{"formula": "(010) RbKSe5 surface", "sg": "Cm, #8", "case": "8.4 Å thick film", "xc": "DFT-r2SCAN", "ionization potential (IP) [eV]": 4.46}
{"formula": "(010) Ba2SbSnP surface", "sg": "P21/m, #11", "case": "4.6 Å thick film", "xc": "HSEsol", "ionization potential (IP) [eV]": 3.99}
{"formula": "PbSn2SSe2", "sg": "I4/mmm", "case": "(110) surface, 5.9 Å film", "xc": "DFT (LDA)", "ionization potential (IP) [eV]": 4.35}
{"formula": "SrBiSe2F", "sg": "P4/nmm, #129", "case": "two-dimensional structure, number of layers: 2", "xc": "vdW-DF-C09", "ionization potential (IP) [eV]": 5.41}
{"formula": "InAlSe2", "sg": "R3m", "case": "(11-20) surface, 3.7 Å film", "xc": "HISS", "ionization potential (IP) [eV]": 6.26}
{"formula": "α-cristobalite SiO2", "sg": "P41212", "case": "(101) surface, 8.2 Å film", "xc": "DFT-r2SCAN", "ionization potential (IP) [eV]": 8.98, "experiment": "SiO2 (amorphous): ionisation energy = 9.4 eV"}
{"formula": "Ga4NP2Sb", "sg": "P3m1", "case": "(11-20) surface, 9.5 Å film", "xc": "DFT-r2SCAN", "ionization potential (IP) [eV]": 4.81}
{"formula": "(100) Ba2CrO3F surface", "sg": "P4/nmm, #129", "case": "9.8 Å thick film", "xc": "HISS", "ionization potential (IP) [eV]": 4.11}